Relaxed structures from a DFT study of interstitial B at the Si core of the Frank partial of vacancy type in SiC (P63mc)

They can include metastable forms and reference structures, such as a clean host or a free molecule. Learned potentials proposed many of the starting structures, and made any amorphous part.

The defect in the perfect supercell (BC384Si384, charge -1), relaxed in r2SCAN:
769
Lattice="15.992 -20.1532 0 15.992 20.1532 0 0 0 12.3107" pbc="T T T"
C 17.784 -15.728 -0.001
Si 16 -15.117 -0.001
C 10.663 -13.234 -0.001
C 21.325 -13.226 -0.001
Si 14.216 -12.601 -0.001
C 8.886 -10.705 0
C 14.215 -10.705 -0.001
Si 10.662 -10.082 0
Si 15.99 -10.08 -0.001
C 10.662 -8.192 0
Si 7.111 -7.559 0
Si 12.438 -7.561 -0.001
C 7.115 -5.664 0
C 12.439 -5.665 -0.001
Si 5.338 -5.038 0
Si 10.663 -5.041 -0.001
C 10.665 -3.151 0
C 5.347 -3.15 0
Si 8.89 -2.519 0
Si 14.211 -2.519 -0.001
C 8.892 -0.624 0
C 14.212 -0.623 -0.001
Si 5.344 0.001 -0.001
Si 10.665 0.001 0
C 5.344 1.891 -0.001
C 10.667 1.89 0
C 15.991 1.891 -0.001
Si 7.117 2.521 -0.001
Si 12.442 2.523 -0.001
Si 28.437 2.498 0.004
C 7.115 4.416 -0.001
C 12.442 4.418 0
C 17.769 4.417 -0.001
C 28.433 4.404 0
Si 5.337 5.039 -0.001
Si 10.665 5.042 0
Si 15.994 5.043 0
Si 21.324 5.036 -0.001
Si 26.656 5.026 0
C 10.664 6.93 0
C 15.993 6.931 0
C 21.324 6.926 -0.001
Si 8.887 7.56 0
Si 14.217 7.566 0.001
Si 19.548 7.559 0
Si 24.879 7.551 -0.001
C 8.885 9.454 -0.001
C 14.216 9.46 0.002
C 19.548 9.454 0.001
Si 10.663 10.082 0
Si 15.994 10.086 0.003
Si 21.325 10.076 0
C 15.995 11.972 0.004
C 21.327 11.964 0.001
Si 12.435 12.623 0.01
Si 17.771 12.606 0.002
C 12.421 14.533 0.018
C 17.777 14.496 0.002
Si 16 15.151 -0.001
Si 14.197 17.708 0.01
C 28.571 -2.121 1.077
Si 15.123 -17.633 1.536
C 15.114 -15.735 1.538
Si 13.331 -15.126 1.538
Si 18.666 -15.111 1.539
C 13.329 -13.233 1.538
C 18.661 -13.223 1.539
Si 11.552 -12.604 1.538
Si 16.882 -12.597 1.538
C 11.55 -10.706 1.538
C 16.879 -10.702 1.538
C 22.209 -10.703 1.538
Si 7.998 -10.081 1.539
Si 13.326 -10.082 1.538
Si 18.655 -10.079 1.538
C 7.999 -8.191 1.539
C 13.325 -8.192 1.538
C 18.652 -8.19 1.537
C 23.978 -8.194 1.538
Si 9.774 -7.561 1.538
Si 15.101 -7.56 1.538
Si 20.428 -7.559 1.537
Si 25.754 -7.565 1.54
C 9.777 -5.665 1.538
C 15.1 -5.665 1.537
C 20.423 -5.664 1.536
C 25.739 -5.678 1.541
Si 8.001 -5.04 1.539
Si 13.325 -5.041 1.538
Si 18.648 -5.04 1.537
Si 23.964 -5.043 1.537
C 8.005 -3.151 1.539
C 13.325 -3.151 1.538
C 18.642 -3.151 1.537
C 23.935 -3.154 1.537
C 2.689 -3.146 1.54
Si 26.974 -2.584 1.482
Si 6.23 -2.519 1.539
Si 11.551 -2.519 1.538
Si 16.87 -2.519 1.537
Si 22.173 -2.519 1.538
B 27.598 -0.734 1.521
C 0.92 -0.613 1.539
C 6.232 -0.623 1.539
C 11.552 -0.624 1.538
C 16.873 -0.623 1.537
C 22.195 -0.626 1.536
Si 2.687 0.002 1.54
Si 8.004 0.001 1.539
Si 13.327 0.002 1.538
Si 18.65 0.001 1.537
Si 23.985 -0.011 1.533
Si 29.415 -0.036 1.511
C 2.685 1.894 1.539
C 8.005 1.89 1.539
C 13.329 1.891 1.538
C 18.654 1.89 1.537
C 23.985 1.881 1.537
C 29.348 1.883 1.538
Si 4.455 2.522 1.539
Si 9.779 2.522 1.538
Si 15.105 2.523 1.538
Si 20.433 2.519 1.537
Si 25.77 2.499 1.538
C 4.452 4.417 1.539
C 9.778 4.417 1.538
C 15.105 4.418 1.538
C 20.434 4.414 1.538
C 25.766 4.402 1.539
Si 8.001 5.04 1.538
Si 13.33 5.043 1.538
Si 18.659 5.04 1.538
Si 23.992 5.03 1.538
C 7.999 6.928 1.538
C 13.329 6.931 1.539
C 18.658 6.929 1.539
C 23.99 6.921 1.538
Si 6.22 7.557 1.538
Si 11.552 7.563 1.539
Si 16.882 7.563 1.539
Si 22.214 7.555 1.538
C 11.551 9.458 1.539
C 16.882 9.457 1.54
C 22.213 9.45 1.539
Si 7.993 10.074 1.538
Si 13.328 10.09 1.54
Si 18.66 10.08 1.54
C 13.328 11.979 1.542
C 18.662 11.966 1.54
Si 15.108 12.617 1.542
Si 20.438 12.598 1.54
C 15.115 14.508 1.546
C 20.445 14.491 1.54
Si 18.667 15.121 1.539
Si 16.896 17.639 1.528
Si 13.343 15.169 1.564
C 13.602 17.027 1.627
C 16.015 -18.257 3.079
Si 17.785 -17.63 3.078
C 17.779 -15.735 3.077
Si 15.998 -15.117 3.077
C 10.663 -13.234 3.077
C 15.995 -13.227 3.077
C 21.326 -13.226 3.077
Si 14.216 -12.602 3.076
Si 19.548 -12.595 3.078
C 8.886 -10.705 3.077
C 14.215 -10.705 3.077
C 19.544 -10.701 3.077
Si 10.662 -10.082 3.077
Si 15.99 -10.081 3.077
Si 21.32 -10.079 3.077
C 10.662 -8.192 3.077
C 15.988 -8.191 3.076
C 21.315 -8.191 3.076
Si 7.111 -7.559 3.078
Si 12.438 -7.561 3.077
Si 17.764 -7.559 3.076
Si 23.092 -7.561 3.078
C 7.115 -5.664 3.078
C 12.438 -5.665 3.076
C 17.761 -5.665 3.075
C 23.083 -5.668 3.079
Si 26.623 -5.077 3.093
Si 5.339 -5.038 3.079
Si 10.663 -5.041 3.077
Si 15.986 -5.04 3.076
Si 21.308 -5.041 3.077
C 10.665 -3.151 3.077
C 15.984 -3.151 3.076
C 21.296 -3.152 3.08
C 26.545 -3.213 3.138
C 5.347 -3.15 3.079
Si 3.57 -2.517 3.08
Si 8.89 -2.519 3.078
Si 14.211 -2.519 3.076
Si 19.527 -2.519 3.077
Si 24.795 -2.524 3.11
C 3.574 -0.621 3.081
C 8.892 -0.624 3.077
C 14.213 -0.623 3.076
C 19.534 -0.624 3.076
C 24.854 -0.632 3.091
C 30.271 -0.617 3.103
Si 0.04 0.007 3.086
Si 5.345 0.001 3.079
Si 10.665 0.001 3.077
Si 15.988 0.002 3.076
Si 21.314 -0.002 3.076
Si 26.673 -0.036 3.114
C 5.344 1.891 3.079
C 10.667 1.89 3.077
C 15.991 1.891 3.076
C 21.319 1.888 3.076
C 26.655 1.875 3.081
Si 7.117 2.521 3.078
Si 12.442 2.523 3.077
Si 17.768 2.522 3.076
Si 23.101 2.513 3.075
Si 28.44 2.498 3.07
C 7.115 4.416 3.078
C 12.442 4.417 3.077
C 17.769 4.417 3.077
C 23.099 4.41 3.076
C 28.434 4.403 3.076
Si 5.337 5.039 3.078
Si 10.665 5.041 3.077
Si 15.994 5.043 3.077
Si 21.325 5.036 3.076
Si 26.657 5.025 3.076
C 10.664 6.929 3.077
C 15.993 6.931 3.078
C 21.324 6.926 3.077
Si 8.886 7.559 3.077
Si 14.217 7.565 3.078
Si 19.548 7.559 3.078
Si 24.879 7.551 3.077
C 8.884 9.452 3.077
C 14.216 9.46 3.078
C 19.548 9.453 3.079
Si 10.662 10.079 3.078
Si 15.994 10.085 3.079
Si 21.325 10.076 3.078
C 10.657 11.964 3.08
C 15.996 11.972 3.08
C 21.327 11.964 3.078
Si 12.436 12.609 3.08
Si 17.775 12.601 3.08
C 12.424 14.503 3.086
C 17.787 14.49 3.082
Si 16.013 15.126 3.087
C 16.083 17.003 3.119
Si 14.336 17.651 3.151
Si 15.112 -17.639 4.614
C 15.109 -15.741 4.615
Si 13.328 -15.125 4.614
Si 18.663 -15.115 4.616
C 13.328 -13.232 4.615
C 18.66 -13.226 4.616
Si 11.551 -12.603 4.615
Si 16.882 -12.598 4.616
C 11.55 -10.706 4.616
C 16.879 -10.703 4.616
C 22.209 -10.703 4.615
Si 7.998 -10.08 4.616
Si 13.326 -10.082 4.615
Si 18.655 -10.079 4.616
C 7.999 -8.191 4.617
C 13.325 -8.192 4.615
C 18.651 -8.191 4.615
C 23.979 -8.196 4.617
Si 9.775 -7.561 4.616
Si 15.1 -7.56 4.615
Si 20.427 -7.56 4.615
Si 25.756 -7.568 4.624
C 9.777 -5.665 4.616
C 15.099 -5.665 4.614
C 20.421 -5.666 4.615
C 25.743 -5.685 4.632
Si 8.002 -5.04 4.617
Si 13.325 -5.041 4.615
Si 18.647 -5.04 4.615
Si 23.969 -5.049 4.623
C 8.006 -3.151 4.617
C 13.324 -3.151 4.614
C 18.641 -3.151 4.615
C 23.937 -3.161 4.639
C 2.706 -3.149 4.633
C 29.33 -3.142 4.631
Si 6.231 -2.519 4.618
Si 11.551 -2.519 4.615
Si 16.869 -2.519 4.615
Si 22.177 -2.521 4.625
Si 27.544 -2.524 4.61
C 0.924 -0.62 4.629
C 6.233 -0.623 4.618
C 11.552 -0.624 4.615
C 16.873 -0.623 4.615
C 22.193 -0.626 4.619
Si 2.689 0.002 4.622
Si 8.005 0.001 4.617
Si 13.326 0.002 4.615
Si 18.65 0.001 4.615
Si 23.976 -0.003 4.619
Si 29.337 -0.008 4.615
C 2.681 1.892 4.618
C 8.005 1.89 4.617
C 13.329 1.891 4.615
C 18.654 1.89 4.615
C 23.984 1.886 4.617
C 29.326 1.883 4.617
Si 4.454 2.521 4.617
Si 9.779 2.522 4.616
Si 15.104 2.523 4.615
Si 20.433 2.519 4.614
Si 25.768 2.509 4.613
C 4.45 4.416 4.617
C 9.779 4.416 4.616
C 15.105 4.418 4.616
C 20.433 4.415 4.615
C 25.765 4.408 4.617
Si 8.001 5.039 4.616
Si 13.33 5.043 4.616
Si 18.658 5.04 4.615
Si 23.99 5.032 4.615
C 7.999 6.927 4.616
C 13.329 6.931 4.616
C 18.658 6.929 4.616
C 23.989 6.923 4.616
Si 6.221 7.557 4.616
Si 11.552 7.561 4.616
Si 16.882 7.563 4.617
Si 22.213 7.556 4.616
C 11.551 9.454 4.617
C 16.882 9.457 4.618
C 22.213 9.451 4.617
Si 7.993 10.073 4.616
Si 13.328 10.084 4.617
Si 18.66 10.079 4.618
C 13.327 11.971 4.618
C 18.662 11.966 4.619
Si 15.106 12.605 4.618
Si 20.439 12.597 4.618
C 15.108 14.497 4.62
C 20.447 14.49 4.62
Si 13.327 15.126 4.621
Si 18.671 15.117 4.621
Si 16.931 17.637 4.64
C 27.555 -0.638 4.653
C 16.002 -18.264 6.156
Si 17.777 -17.635 6.155
C 17.775 -15.739 6.155
Si 15.995 -15.12 6.154
C 10.663 -13.231 6.154
C 15.994 -13.229 6.154
C 21.325 -13.227 6.155
Si 14.216 -12.601 6.154
Si 19.547 -12.597 6.155
C 8.886 -10.704 6.155
C 14.214 -10.705 6.154
C 19.544 -10.703 6.154
Si 10.662 -10.082 6.154
Si 15.99 -10.081 6.154
Si 21.32 -10.08 6.154
C 10.662 -8.192 6.155
C 15.987 -8.191 6.154
C 21.315 -8.193 6.154
Si 7.111 -7.559 6.156
Si 12.438 -7.561 6.154
Si 17.763 -7.56 6.153
Si 23.091 -7.562 6.156
C 7.116 -5.664 6.156
C 12.439 -5.665 6.154
C 17.758 -5.666 6.152
C 23.081 -5.671 6.157
Si 5.34 -5.038 6.158
Si 10.664 -5.041 6.155
Si 15.985 -5.04 6.153
Si 21.307 -5.042 6.155
Si 26.646 -5.042 6.158
C 10.666 -3.151 6.154
C 15.981 -3.151 6.152
C 21.294 -3.154 6.158
C 26.646 -3.157 6.152
C 5.353 -3.15 6.161
Si 3.579 -2.517 6.165
Si 8.892 -2.519 6.155
Si 14.209 -2.519 6.153
Si 19.526 -2.52 6.155
Si 24.866 -2.525 6.156
C 3.577 -0.622 6.16
C 8.894 -0.624 6.155
C 14.211 -0.623 6.154
C 19.532 -0.624 6.155
C 24.871 -0.629 6.154
C 30.222 -0.623 6.161
Si 0.016 -0.002 6.158
Si 5.347 0.001 6.157
Si 10.666 0.001 6.154
Si 15.986 0.002 6.153
Si 21.311 -0.001 6.155
Si 26.657 -0.012 6.166
C 5.343 1.89 6.156
C 10.668 1.89 6.155
C 15.99 1.891 6.154
C 21.317 1.889 6.154
C 26.654 1.881 6.155
Si 7.117 2.521 6.155
Si 12.442 2.523 6.154
Si 17.767 2.522 6.153
Si 23.098 2.517 6.154
Si 28.434 2.51 6.154
C 7.114 4.415 6.155
C 12.443 4.417 6.155
C 17.769 4.417 6.154
C 23.098 4.413 6.154
C 28.432 4.409 6.154
Si 5.336 5.038 6.155
Si 10.666 5.041 6.155
Si 15.993 5.043 6.155
Si 21.323 5.038 6.154
Si 26.655 5.03 6.154
C 10.664 6.928 6.155
C 15.993 6.931 6.155
C 21.323 6.927 6.155
Si 8.887 7.558 6.155
Si 14.217 7.564 6.156
Si 19.547 7.56 6.155
Si 24.878 7.553 6.154
C 8.885 9.451 6.155
C 14.216 9.457 6.156
C 19.547 9.454 6.157
Si 10.663 10.076 6.157
Si 15.993 10.083 6.157
Si 21.325 10.076 6.156
C 10.66 11.96 6.158
C 15.994 11.97 6.158
C 21.327 11.964 6.157
Si 12.437 12.602 6.158
Si 17.771 12.601 6.157
C 12.435 14.493 6.16
C 17.776 14.494 6.158
Si 15.996 15.122 6.16
C 16.006 17.009 6.164
Si 14.219 17.637 6.172
Si 15.109 -17.638 7.695
C 15.107 -15.741 7.693
Si 13.328 -15.122 7.693
Si 18.662 -15.117 7.694
C 13.328 -13.231 7.693
C 18.66 -13.227 7.693
Si 11.551 -12.601 7.693
Si 16.881 -12.599 7.693
C 11.55 -10.705 7.693
C 16.879 -10.703 7.693
C 22.21 -10.702 7.693
Si 7.998 -10.08 7.694
Si 13.326 -10.082 7.693
Si 18.654 -10.08 7.693
C 7.999 -8.191 7.694
C 13.325 -8.192 7.693
C 18.65 -8.192 7.692
C 23.983 -8.193 7.693
Si 9.775 -7.561 7.694
Si 15.1 -7.56 7.693
Si 20.425 -7.561 7.692
Si 25.761 -7.559 7.695
C 9.778 -5.665 7.694
C 15.099 -5.665 7.692
C 20.416 -5.668 7.689
C 25.755 -5.667 7.694
Si 8.003 -5.04 7.695
Si 13.325 -5.04 7.693
Si 18.643 -5.041 7.69
Si 23.977 -5.043 7.691
C 8.01 -3.151 7.695
C 13.324 -3.151 7.693
C 18.632 -3.152 7.688
C 23.971 -3.156 7.688
C 2.682 -3.146 7.697
C 29.319 -3.149 7.704
Si 6.237 -2.519 7.696
Si 11.551 -2.519 7.693
Si 16.865 -2.519 7.69
Si 22.194 -2.522 7.689
Si 27.535 -2.526 7.704
C 0.908 -0.621 7.694
C 6.238 -0.623 7.693
C 11.552 -0.624 7.693
C 16.869 -0.623 7.691
C 22.2 -0.626 7.691
C 27.544 -0.63 7.696
Si 2.681 0 7.695
Si 8.008 0.001 7.694
Si 13.326 0.002 7.693
Si 18.645 0.002 7.69
Si 23.983 -0.006 7.691
Si 29.326 -0.007 7.697
C 2.677 1.89 7.694
C 8.007 1.89 7.693
C 13.329 1.891 7.693
C 18.652 1.891 7.691
C 23.985 1.886 7.691
C 29.323 1.885 7.694
Si 4.452 2.52 7.694
Si 9.78 2.522 7.694
Si 15.104 2.523 7.693
Si 20.43 2.521 7.691
Si 25.767 2.512 7.693
C 4.449 4.415 7.694
C 9.779 4.416 7.694
C 15.106 4.418 7.694
C 20.432 4.416 7.692
C 25.765 4.41 7.693
Si 8.002 5.039 7.693
Si 13.33 5.042 7.694
Si 18.657 5.041 7.693
Si 23.989 5.034 7.692
C 7.999 6.927 7.693
C 13.33 6.93 7.695
C 18.657 6.929 7.694
C 23.989 6.924 7.693
Si 6.221 7.557 7.693
Si 11.553 7.56 7.694
Si 16.881 7.563 7.695
Si 22.213 7.556 7.694
C 11.552 9.451 7.694
C 16.881 9.457 7.696
C 22.213 9.451 7.695
Si 7.995 10.074 7.693
Si 13.328 10.083 7.696
Si 18.659 10.08 7.696
C 13.326 11.969 7.698
C 18.66 11.968 7.697
Si 15.104 12.604 7.698
Si 20.437 12.598 7.696
C 15.105 14.496 7.699
C 20.442 14.492 7.696
Si 13.323 15.12 7.703
Si 18.663 15.119 7.698
Si 16.891 17.637 7.701
C 16.002 -18.263 9.232
Si 17.778 -17.634 9.233
C 17.775 -15.737 9.233
Si 15.995 -15.118 9.232
C 10.662 -13.23 9.232
C 15.994 -13.228 9.232
C 21.326 -13.226 9.231
Si 14.216 -12.601 9.232
Si 19.547 -12.596 9.231
C 8.886 -10.704 9.233
C 14.214 -10.705 9.232
C 19.544 -10.702 9.231
Si 10.662 -10.082 9.233
Si 15.99 -10.081 9.232
Si 21.32 -10.08 9.231
C 10.663 -8.192 9.233
C 15.988 -8.191 9.232
C 21.314 -8.193 9.23
Si 7.111 -7.559 9.233
Si 12.438 -7.561 9.232
Si 17.763 -7.56 9.231
Si 23.09 -7.563 9.228
C 7.115 -5.664 9.233
C 12.439 -5.665 9.232
C 17.759 -5.665 9.23
C 23.077 -5.672 9.222
Si 5.339 -5.038 9.234
Si 10.664 -5.041 9.233
Si 15.985 -5.04 9.231
Si 21.304 -5.042 9.224
Si 26.644 -5.034 9.233
C 10.667 -3.151 9.233
C 15.982 -3.151 9.231
C 21.28 -3.154 9.212
C 26.643 -3.151 9.243
C 5.351 -3.15 9.231
Si 3.575 -2.517 9.232
Si 8.893 -2.519 9.233
Si 14.21 -2.519 9.232
Si 19.518 -2.519 9.221
Si 24.862 -2.524 9.227
C 3.582 -0.621 9.227
C 8.894 -0.624 9.233
C 14.211 -0.623 9.232
C 19.528 -0.624 9.226
C 24.868 -0.628 9.228
C 30.223 -0.625 9.229
Si 0.016 -0.002 9.233
Si 5.349 0.001 9.23
Si 10.666 0.001 9.233
Si 15.987 0.002 9.231
Si 21.305 0.001 9.224
Si 26.658 -0.014 9.23
C 5.345 1.891 9.231
C 10.668 1.89 9.233
C 15.99 1.891 9.232
C 21.315 1.89 9.228
C 26.654 1.882 9.231
Si 7.117 2.521 9.232
Si 12.442 2.523 9.232
Si 17.767 2.522 9.231
Si 23.096 2.519 9.228
Si 28.433 2.513 9.234
C 7.115 4.416 9.232
C 12.442 4.417 9.233
C 17.769 4.417 9.232
C 23.097 4.414 9.23
C 28.431 4.411 9.232
Si 5.337 5.039 9.232
Si 10.666 5.041 9.233
Si 15.993 5.043 9.233
Si 21.323 5.038 9.231
Si 26.654 5.032 9.232
C 10.664 6.928 9.233
C 15.993 6.931 9.234
C 21.323 6.927 9.232
Si 8.887 7.558 9.232
Si 14.216 7.565 9.235
Si 19.547 7.56 9.233
Si 24.878 7.553 9.232
C 8.884 9.45 9.232
C 14.215 9.46 9.236
C 19.547 9.454 9.234
Si 10.662 10.075 9.232
Si 15.993 10.085 9.236
Si 21.325 10.076 9.233
C 10.66 11.958 9.23
C 15.993 11.971 9.237
C 21.326 11.964 9.234
Si 12.435 12.604 9.238
Si 17.771 12.603 9.236
C 12.431 14.493 9.242
C 17.774 14.495 9.236
Si 15.993 15.125 9.241
C 16.005 17.01 9.235
Si 14.218 17.631 9.246
C 25.734 -5.692 10.748
C 23.894 -3.16 10.719
Si 22.154 -2.519 10.743
C 27.555 -0.636 10.745
Si 15.114 -17.635 10.774
C 15.109 -15.738 10.771
Si 13.328 -15.124 10.773
Si 18.666 -15.112 10.77
C 13.328 -13.232 10.771
C 18.661 -13.224 10.77
Si 11.551 -12.603 10.772
Si 16.882 -12.597 10.77
C 11.55 -10.706 10.771
C 16.879 -10.702 10.77
C 22.208 -10.704 10.771
Si 7.998 -10.08 10.772
Si 13.326 -10.082 10.771
Si 18.655 -10.079 10.77
C 7.999 -8.191 10.772
C 13.325 -8.192 10.771
C 18.651 -8.19 10.77
C 23.977 -8.197 10.768
Si 9.775 -7.56 10.771
Si 15.101 -7.56 10.771
Si 20.427 -7.559 10.769
Si 25.753 -7.57 10.761
C 9.777 -5.665 10.771
C 15.1 -5.665 10.771
C 20.421 -5.665 10.767
Si 8.002 -5.04 10.772
Si 13.325 -5.041 10.771
Si 18.647 -5.039 10.768
Si 23.96 -5.045 10.756
C 8.006 -3.151 10.772
C 13.325 -3.151 10.771
C 18.64 -3.151 10.767
C 29.328 -3.157 10.775
C 2.697 -3.146 10.763
Si 6.231 -2.519 10.772
Si 11.551 -2.519 10.772
Si 16.869 -2.519 10.769
Si 27.547 -2.525 10.826
C 0.938 -0.615 10.753
C 6.233 -0.623 10.771
C 11.552 -0.624 10.772
C 16.872 -0.623 10.77
C 22.181 -0.624 10.758
Si 2.695 0.003 10.763
Si 8.005 0.001 10.771
Si 13.326 0.002 10.771
Si 18.648 0.001 10.768
Si 23.962 0.001 10.755
Si 29.344 -0.002 10.776
C 2.686 1.895 10.769
C 8.006 1.89 10.771
C 13.329 1.891 10.771
C 18.653 1.89 10.77
C 23.979 1.89 10.764
C 29.326 1.89 10.769
Si 4.456 2.522 10.77
Si 9.779 2.522 10.771
Si 15.104 2.523 10.771
Si 20.432 2.52 10.769
Si 25.764 2.513 10.769
C 4.452 4.417 10.77
C 9.779 4.416 10.772
C 15.105 4.418 10.771
C 20.433 4.415 10.77
C 25.764 4.411 10.768
Si 8.001 5.04 10.771
Si 13.33 5.043 10.772
Si 18.658 5.041 10.771
Si 23.989 5.033 10.77
C 7.999 6.928 10.771
C 13.329 6.931 10.773
C 18.658 6.929 10.772
C 23.988 6.924 10.771
Si 6.22 7.557 10.771
Si 11.552 7.562 10.772
Si 16.882 7.563 10.773
Si 22.213 7.556 10.771
C 11.551 9.456 10.773
C 16.882 9.457 10.774
C 22.213 9.451 10.772
Si 7.992 10.072 10.77
Si 13.326 10.089 10.776
Si 18.659 10.081 10.773
C 13.324 11.979 10.78
C 18.661 11.968 10.774
Si 15.105 12.61 10.778
Si 20.438 12.598 10.773
C 15.105 14.498 10.78
C 20.444 14.491 10.772
Si 13.329 15.133 10.782
Si 18.666 15.122 10.774
Si 16.91 17.64 10.771
C 26.419 -3.233 12.188
Si 24.738 -2.525 12.246
C 16.03 -18.238 12.307
Si 17.792 -17.62 12.309
C 15.996 -13.226 12.309
Si 19.547 -12.595 12.309
C 19.544 -10.701 12.309
Si 21.32 -10.079 12.309
C 15.989 -8.191 12.309
C 21.315 -8.191 12.308
Si 17.764 -7.559 12.309
Si 23.092 -7.561 12.307
C 17.761 -5.664 12.308
C 23.082 -5.667 12.305
Si 26.6 -5.074 12.288
Si 15.987 -5.04 12.309
Si 21.308 -5.039 12.306
C 15.984 -3.151 12.309
C 21.293 -3.15 12.302
Si 3.57 -2.518 12.309
Si 19.525 -2.519 12.307
C 3.575 -0.621 12.309
C 19.532 -0.624 12.308
C 24.83 -0.63 12.278
C 30.327 -0.561 12.264
Si 0.07 0.029 12.289
Si 15.988 0.002 12.309
Si 21.312 -0.001 12.306
Si 26.648 -0.023 12.265
C 21.318 1.888 12.308
C 26.647 1.882 12.302
Si 17.768 2.522 12.309
Si 23.1 2.514 12.308
C 23.099 4.411 12.309
C 10.657 11.97 12.309
C 16.035 17.024 12.283
